A C atom (in C10H14IrO4; bonded to H and 2 C; one of 2 alike) of the adsorbed product of the step O-H* + Ir(acac)3 → O-Ir(acac)2* + Hacac on hydroxylated monoclinic HfO2(-111), with 2.3 terminal OH and 2.3 bridging OH per nm² (coverage 0.76 per nm²) was studied in r²SCAN on r²SCAN+rVV10 geometries (remark: the product may have lower forms), where its Bader charge of C (ground state) equals 0.07 e, its Bader charge of C (with the core hole, counting its charge) equals -1.26 e, its adsorbate's gain of Bader electrons with the core hole (which overstates the charge transfer) equals 0.15 and its range of the initial-state C 1s shifts over the like atoms (highest less lowest) equals 0.27 eV.